Simulation summary

1. tetragonal Mn4YLa3Si4 [#99]: r2SCAN per-atom electron population of the occupied La(5d) states 2.3, centre of gravity of the occupied La 5d states with respect to the Fermi energy -2.05 eV, per-atom electron population of the occupied La(4f) states 0.2, centre of gravity of the occupied La 4f states with respect to the Fermi energy -1.63 eV, per-atom electron population of the occupied Y(4d) states 2.0, centre of gravity of the occupied Y 4d states with respect to the Fermi energy -2.14 eV
2. monoclinic Sn3Rb2Cl8 [#12], Mössbauer signal from 119Sn nuclei: r2SCAN+rVV10 ⟨δ⟩ relative to CaSnO3 or SnO2 4.17 mm/s
3. monoclinic SrP2 [#11]: r2SCAN wavelength of the dip in reflectivity 560 nm, reflectivity at the dip wavelength 25 %
4. monoclinic Zr3Sr2O8 [#12]: r2SCAN V_zz(Sr) -4.48 ×10²¹ V/m², η_Q(Sr) 0.06, modulus of the strontium nuclear quadrupole coupling e²Qq/h 33.1 MHz, highest-frequency Sr NQR line 5.51 MHz
5. orthorhombic Co5Nb [#65]: r2SCAN local magnetic moment on Nb -0.36 Bohr magnetons
6. rhombohedral SmHCl2 [#160]: r2SCAN+rVV10 effective mass of conduction electrons within the a–b plane 0.98 mₑ, electron effective mass along the c axis 4.0 mₑ
7. SrLaAu [Cmcm]: r2SCAN ε″ (interband, 0.5 eV) 75, ε″ (interband, 0.75 eV) 49, ε″ (interband, 1 eV) 32, ε″ (interband, 1.25 eV) 25, ε″ (interband, 1.5 eV) 23, ε″ (interband, 2 eV) 13
8. orthorhombic RhCa2O3 [#71]: r2SCAN wavelength of the dip in reflectivity 600 nm, reflectivity at the dip wavelength 11 %
9. Pt2FeGa [I4/mmm]: r2SCAN local magnetic moment on Pt 0.19 Bohr magnetons, local magnetic moment on Fe 3.23 Bohr magnetons, local magnetic moment on Ga -0.04 Bohr magnetons
10. Sr2Pd6PTe [Pmmn]: r2SCAN Pd–P nearest-neighbor distance 2.30 angstrom, Pd–Te nearest-neighbor distance 2.61 angstrom, Sr–Pd nearest-neighbor distance 3.12 angstrom
11. monoclinic AlCuBa2F9 [#4]: r2SCAN effective mass of electrons 11.00 mₑ
12. orthorhombic EuB5O7F3 [#36]: r2SCAN bulk modulus divided by modulus of rigidity 1.11, longitudinal elastic wave velocity (v_l) 4.86 km s⁻¹, shear-wave speed c_s 3.11 km s⁻¹, Debye-averaged speed of sound 3.42 km s⁻¹, T_D 458 K, minimal lattice thermal conductivity (k_min) 1.2 W/(m·K)
13. monoclinic PdZnAgF6 [#15]: r2SCAN highest spin moment in any atom-centred sphere 0.64 Bohr magnetons
14. triclinic CoF2·2H2O [#2]: r2SCAN+U+rVV10 distance to the convex hull 8 meV atom⁻¹, mass density 3.03 g/cm3
15. C6H6I2N2O [P-1]: r2SCAN+rVV10 compression modulus 15 GPa
16. tetragonal Mg4GeSi [#123]: r2SCAN calculated band gap E_g 0.3 eV
17. rhombohedral Bi6In8Ca [#148]: r2SCAN+rVV10 volume 32 Å³ per atom
18. monoclinic Zn3Ru2Y2 [#12]: r2SCAN C44 37.2 GPa, C55 40.5 GPa, C66 24.7 GPa, C15 -6.8 GPa, C25 13.6 GPa, C35 -2.8 GPa
19. hexagonal InAg2Sc [#194]: r2SCAN V_zz(Sc) -1.40 ×10²¹ V/m², η_Q(Sc) 0.00, modulus of the scandium nuclear quadrupole coupling e²Qq/h 7.47 MHz, highest-frequency Sc NQR line 1.60 MHz, V_zz(Ag) -2.32 ×10²¹ V/m², η_Q(Ag) 0.00
20. orthorhombic InZn2Zr2 [#65]: r2SCAN per-atom electron population of the occupied In(5p) states 2.7, centre of gravity of the occupied In 5p states with respect to the Fermi energy -2.51 eV
21. tetragonal Sc4CO2N [#139]: r2SCAN volume 11 Å³ per atom
22. orthorhombic HgCu2GeTe2S2 [#42]: r2SCAN C11 88.2 GPa, C12 28.2 GPa, C13 50.9 GPa, C22 108 GPa, C23 45.8 GPa, C33 77.6 GPa
23. triclinic NpCrCsS4 [#2]: r2SCAN+rVV10 electron density-of-states effective mass 1.3 mₑ, effective density of states in the conduction band at 300 K 3.7e+19 cm^-3, separation between the lowest conduction band and the next one of the same spin 0.17 eV, E_CBM(opposite spin) − E_CBM 0.95 eV, hole mass 3.2 mₑ, hole density-of-states effective mass 3.9 mₑ
24. C8H8CuN4NaO2Se4 [P21/c]: r2SCAN+rVV10 volume 13 Å³ per atom
25. monoclinic Ru3Na2O8 [#12]: HSE06 calculated smallest direct gap 1.54 eV
26. tetragonal Yb3SbIBr2 [#123]: r2SCAN+rVV10 Yb–Br nearest-neighbor distance 2.99 angstrom, Yb–Sb nearest-neighbor distance 2.99 angstrom, Yb–I nearest-neighbor distance 3.06 angstrom
27. Cs2(SeH)I [P21/m]: r2SCAN+rVV10 shifted to the HSE06 gap index of refraction for 589 nm light polarized perpendicular to the bc-plane 1.88, refractive index n along [010] at λ = 589 nm 1.89, n_c(589 nm) 1.95
28. Rb2FePu3O12 [C2/m]: r2SCAN absolute local spin moment on Fe including SOC 3.70 Bohr magnetons, total spin mag. moment incl. SO coupling 9.70 μB per formula unit
29. tetragonal PtCrZr2 [#123]: r2SCAN plasma frequency ω_p 4.49 eV, root-mean-square Fermi velocity 4.37 ×10⁵ m/s, ρ·λ 11.6 ×10⁻¹⁶ Ω m², minimum unscreened plasma frequency 3.81 eV, largest principal plasma frequency 4.80 eV, resistivity × MFP along the best axis 10.5 ×10⁻¹⁶ Ω m²
30. Co3Ir [Pmmn]: r2SCAN magnetic moment 1.6 μB per atom
31. orthorhombic Ag4RbCl7 [#71]: r2SCAN+rVV10 ε″ (interband, 0.5 eV) 12, ε″ (interband, 0.75 eV) 3.6, ε″ (interband, 1 eV) 6.6, ε″ (interband, 1.25 eV) 6.5, ε″ (interband, 1.5 eV) 2.1, ε″ (interband, 2 eV) 0.87
32. orthorhombic ZnIrRhSc [#47]: r2SCAN ε′(633 nm) 4.7, imaginary permittivity ε″ at 633 nm 19